amorphous HfO2 with 6.7 OH groups/nm², N atom (in C11H24HfN3; bonded to 2 C and Hf; one of 2 alike) of reacted HfCp(NMe2)3 (split into C9H17HfN2 (on O) and C2H7N (with H from the slab, with no bond to the surface)), adsorption density 0.84 nm⁻² by r²SCAN on r²SCAN+rVV10 geometries (remark: one small patch, and a learned potential made the glass; other products may be lower) → initial-state Bader charge of N (no core hole) -1.27 e, net Bader charge of the core-ionized nitrogen atom, core-hole charge included -1.19 e, adsorbate Bader electron gain in the core-hole state (overstates charge transfer) 0.11, initial-state ΔBE(N 1s) range across like atoms (max − min) 0.08 eV
clean C54 TiSi2(001) surface, N atom (bonded to O and N, and to Si and Ti of the surface) of intact adsorbed N2O, adsorption density 0.64 nm⁻² by r²SCAN on r²SCAN+rVV10 geometries (remark: the thin slab distorts; the surface is metastable, as it has a lower form; at best metastable, as a reacted form is lower) → initial-state Bader charge of N (no core hole) -0.63 e, net Bader charge of the core-ionized nitrogen atom, core-hole charge included -0.68 e, adsorbate Bader electron gain in the core-hole state (overstates charge transfer) 0.69
bare Ir(111), N atom (in C6H18N3Sn; bonded to 2 C and Sn) of reacted Sn(NMe2)4 (split into C6H18N3Sn (on Ir) and C2H6N (on Ir)), coverage 0.98 per nm² by r²SCAN on r²SCAN+rVV10 geometries (remark: other products may be lower) → initial-state Bader charge of N (no core hole) -1.26 e
Ni (Fm-3m), N trapped at a vacancy, ferromagnetic, N next to 5 Ni by RPBE → QTAIM atomic charge q(N) -0.95 e, QTAIM atomic basin volume of N 8.6 Å^3, local magnetic moment on N 0.02 Bohr magnetons, net magnetic moment change vs. the perfect lattice -3.0 Bohr magnetons
4H-silicon carbide, nitrogen–phosphorus defect pair (N_i–P_Si), 4H polytype, charge 0, on the Si site with 4 C at 1.89 to 1.90 Å, atom: N with 1 C at 1.42 Å, 1 P at 1.57 Å and 1 Si at 1.98 Å, part of the defect by r2SCAN meta-GGA → ground-state partial charge on nitrogen from Bader analysis -1.90 e
wurtzite AlN (P63mc), P on Al's site, charge 0, atom: N with 1 P at 1.78 Å and 3 Al at 1.91 to 1.97 Å, 1.8 Å from the defect by r2SCAN meta-GGA → ground-state partial charge on nitrogen from Bader analysis -2.25 e, Bader charge difference Δq of N (defective minus pristine crystal) 0.15 e
α-cristobalite-type SiO2(101) with a surface NH2 concentration of 4.9 × 10¹⁸ m⁻², N atom (in C9H24HfN3; bonded to 2 C and Hf; one of 2 alike) of the adsorbed product of the step N-H* + Hf(NEtMe)4 → N-Hf(NEtMe)3* + HNEtMe, adsorption density 0.61 nm⁻² by r²SCAN on r²SCAN+rVV10 geometries (remark: one of several forms of this termination; the surface is metastable, as it has a lower form; the product may have lower forms) → initial-state Bader charge of N (no core hole) -1.28 e, net Bader charge of the core-ionized nitrogen atom, core-hole charge included -1.20 e, adsorbate Bader electron gain in the core-hole state (overstates charge transfer) 0.12, initial-state ΔBE(N 1s) range across like atoms (max − min) 0.06 eV
GaN (gallium nitride), nitrogen–silicon defect pair (N_i–Si_Ga), net charge 0 e by r2SCAN meta-GGA → Q_N (Bader, single atom at r = 0.8 Å from the defect centre) -1.41 e, Bader charge of one N atom 2.0 Å from the defect center (lower value of the 2 types at that distance) -1.84 e, N QTAIM charge (single atom, 2.0 Å from the defect centre, higher-valued of 2 site types there) -1.12 e, average Bader charge of 2 N atoms 2.2 Å from the defect center -1.85 e, Q_Ga (Bader, single atom at r = 2.6 Å from the defect centre) 1.66 e, average Bader charge of 4 Ga atoms 3.0 Å from the defect center 1.62 e
Si(100)-(2×1), with one H on each dimer atom, N atom (in C10H24MoN3; bonded to C and Mo; one of 2 alike) of the adsorbed product of the step Si-H* + Mo(NtBu)2(NMe2)2 → Si-Mo(NtBu)2(NMe2)* + HNMe2, coverage 0.85 per nm² by r²SCAN on r²SCAN+rVV10 geometries (remark: the product may have lower forms) → initial-state Bader charge of N (no core hole) -1.13 e, net Bader charge of the core-ionized nitrogen atom, core-hole charge included -1.08 e, adsorbate Bader electron gain in the core-hole state (overstates charge transfer) 0.37, initial-state ΔBE(N 1s) range across like atoms (max − min) 0.11 eV
beta-silicon nitride, carbon interstitial (C_i), charge +2, atom: N with 1 C at 1.39 Å and 3 Si at 1.85 to 1.96 Å, 1.4 Å from the defect by r2SCAN meta-GGA → ground-state partial charge on nitrogen from Bader analysis -1.94 e, Bader charge difference Δq of N (defective minus pristine crystal) 0.37 e
monoclinic zirconia (P21/c), nitrogen–aluminum defect pair (N_O–Al_Zr), charge +2, on the O site with 3 Zr at 2.05 to 2.16 Å, atom: N with 2 O at 1.42 to 1.46 Å, 1 Al at 1.90 Å and 1 Zr at 2.45 Å, part of the defect by r2SCAN meta-GGA → ground-state partial charge on nitrogen from Bader analysis -0.32 e
pristine TiN(100), surface N atom (bonded to 6 Ti; 2.2 Å below the surface's top heavy atom; one of 13 alike) by r²SCAN on r²SCAN+rVV10 geometries → initial-state Bader charge of N (no core hole) -1.80 e, net Bader charge of the core-ionized nitrogen atom, core-hole charge included -1.51 e
one additional N atom incorporated in an amorphous WSi2 matrix, in one cell, at the most stable site, with nearby atoms Si 1.87, Si 1.87, Si 1.92, W 2.16, W 2.17 Å away by r2SCAN meta-GGA (remark: a learned potential made the glass) → atoms-in-molecules (AIM) net charge on the N atom -2.12 e, approximate volume change per added N atom 6.2 Å^3, max. host atom displacement (Si moves most) 0.30 Å
Mo(110), with half a layer of O in threefold hollows (2×1), N atom (bonded to 2 H and C, and to Mo of the surface) of intact adsorbed aniline, coverage 0.89 per nm² by r²SCAN on r²SCAN+rVV10 geometries → initial-state Bader charge of N (no core hole) -1.27 e, net Bader charge of the core-ionized nitrogen atom, core-hole charge included -1.29 e, adsorbate Bader electron gain in the core-hole state (overstates charge transfer) 0.36
pristine GaAs(110), N atom (bonded to 2 C, and to Ga of the surface) of intact adsorbed pyridine, adsorption density 0.74 nm⁻² by r²SCAN on r²SCAN+rVV10 geometries → initial-state Bader charge of N (no core hole) -1.38 e
pristine NiAl(110), N atom (bonded to 2 C and Si, and to Al of the surface; one of 2 alike) of intact adsorbed SiH(NMe2)3, adsorption density 1.08 nm⁻² by r²SCAN on r²SCAN+rVV10 geometries (remark: at best metastable, as a reacted form is lower; the hole is probably overscreened in this small cell) → net Bader charge of the core-ionized nitrogen atom, core-hole charge included -1.37 e, adsorbate Bader electron gain in the core-hole state (overstates charge transfer) 0.37
Pd (palladium) (Fm-3m), nitrogen interstitial (N_i), another low-energy configuration, N with 6 neighboring Pd, 1.96 Å from the closest Pd site of the perfect crystal by r2SCAN meta-GGA (remark: run without spin, though r2SCAN would give the crystal moments) → QTAIM atomic charge q(N) -0.70 e, QTAIM atomic basin volume of N 6.9 Å^3
bare Cu(111), N atom (bonded to 2 O) of intact adsorbed NO2, coverage 1.14 per nm² by r²SCAN on r²SCAN+rVV10 geometries → initial-state Bader charge of N (no core hole) 0.64 e, net Bader charge of the core-ionized nitrogen atom, core-hole charge included 0.07 e, adsorbate Bader electron gain in the core-hole state (overstates charge transfer) 1.03
bare Ru(0001), N atom (bonded to H, and to 3 Ru of the surface) of intact adsorbed NH, coverage 0.99 per nm² by r²SCAN on r²SCAN+rVV10 geometries → initial-state Bader charge of N (no core hole) -1.10 e, net Bader charge of the core-ionized nitrogen atom, core-hole charge included -1.15 e, adsorbate Bader electron gain in the core-hole state (overstates charge transfer) 0.85
bare W(110), N atom (in C6H17N3Si; bonded to 2 C and Si, and to W of the surface; N-C 1.47 Å, N-Si 1.92 Å, N-surface W 2.20 Å) of reacted SiH(NMe2)3 (split into C6H18N3Si (on W) and H (on W)), coverage 0.88 per nm² by r²SCAN on r²SCAN+rVV10 geometries (remark: other products may be lower) → initial-state Bader charge of N (no core hole) -1.44 e, net Bader charge of the core-ionized nitrogen atom, core-hole charge included -1.30 e, adsorbate Bader electron gain in the core-hole state (overstates charge transfer) 0.71
bare RuAl(110), N atom (bonded to H, C and N) of intact adsorbed benzotriazole, coverage 1.00 per nm² by r²SCAN on r²SCAN+rVV10 geometries → initial-state Bader charge of N (no core hole) -0.92 e, net Bader charge of the core-ionized nitrogen atom, core-hole charge included -1.02 e, adsorbate Bader electron gain in the core-hole state (overstates charge transfer) 0.82
clean NiSi(010) surface (indexed in Pnma with b as the shortest axis), N atom (bonded to 2 C and Si, and to Si of the surface) of intact adsorbed SiH3(NiPr2), adsorption density 0.89 nm⁻² by r²SCAN on r²SCAN+rVV10 geometries (remark: the thin slab distorts; the surface is metastable, as it has a lower form) → initial-state Bader charge of N (no core hole) -1.48 e, net Bader charge of the core-ionized nitrogen atom, core-hole charge included -1.31 e, adsorbate Bader electron gain in the core-hole state (overstates charge transfer) 0.55
TaC (tantalum carbide) (Fm-3m), nitrogen interstitial migration, highest saddle point along the three-dimensional migration path, N adjacent to 4 C and 4 Ta by r2SCAN meta-GGA → QTAIM atomic charge q(N) -1.30 e, QTAIM atomic basin volume of N 7.4 Å^3
clean α-Al2O3(0001) slab, N atom (in H8NSi3; bonded to 3 Si, and to Al of the surface) of reacted trisilylamine (split into H8NSi3 (on Al and O) and H (on Al)), adsorption density 0.73 nm⁻² by r²SCAN on r²SCAN+rVV10 geometries (remark: other products may be lower) → initial-state Bader charge of N (no core hole) -2.33 e, net Bader charge of the core-ionized nitrogen atom, core-hole charge included -1.75 e, adsorbate Bader electron gain in the core-hole state (overstates charge transfer) 0.17
amorphous InGaZnO4 with 6.9 OH per nm², N atom (in C8H25N4Zr; bonded to H, 2 C and Zr) of reacted Zr(NMe2)4 (turned into C8H25N4Zr (with H from the slab, on Ga and O)), coverage 0.86 per nm² by r²SCAN on r²SCAN+rVV10 geometries (remark: one small patch, and a learned potential made the glass; the surface is metastable, as it has a lower form; other products may be lower) → initial-state Bader charge of N (no core hole) -1.20 e, net Bader charge of the core-ionized nitrogen atom, core-hole charge included -1.22 e, adsorbate Bader electron gain in the core-hole state (overstates charge transfer) 0.12
monoclinic ZrO2(010) slab contacted on both sides by TiN(001), with a surplus of 5.5 O atoms nm⁻², N atom (bonded to 1 C at 1.34 Å and 4 Ti at 2.06 to 2.20 Å; bonded to the added C; in the electrode's outer plane) at C on O's site (0.8 Å outside the electrode's outer plane) in a stack by r2SCAN meta-GGA (remark: one small model of the interface; includes a wider rearrangement of the stack; atoms move off their sites) → ground-state atoms-in-molecules (AIM) charge on N -1.61 e